Si-I, S$_\text{Si}$-H$_\text{i}$ complex, charge +1, C3v symmetry, atom: the defect's H, with 1 Si as neighbours / r2SCAN / Einstein wavenumber ν̃_E in the stiffest direction with the remaining atoms held fixed 1948 1/cm / Einstein-oscillator wavenumber ν̃_E for one atom vibrating along its second-stiffest axis in an otherwise rigid lattice 792 1/cm / Einstein wavenumber along the softest principal axis (all other atoms fixed) 784 1/cm
β-Si3N4 [P63/m], interstitial Si, charge -1, Cs symmetry, atom: the defect's Si, with 1 N and 2 Si as neighbours / HSE06 at r²SCAN's lattice / Einstein wavenumber ν̃_E in the stiffest direction with the remaining atoms held fixed 412 1/cm
4H-SiC [P6$_{3}$mc], F$_\text{C}$-P$_\text{C}$ complex, 4H polytype, charge 0, C1 symmetry, atom: the defect's F, with 1 Si as neighbours / r2SCAN (remark: the structure may be metastable in r2SCAN) / Einstein wavenumber ν̃_E in the stiffest direction with the remaining atoms held fixed 720 1/cm / Einstein-oscillator wavenumber ν̃_E for one atom vibrating along its second-stiffest axis in an otherwise rigid lattice 211 1/cm / Einstein wavenumber along the softest principal axis (all other atoms fixed) 179 1/cm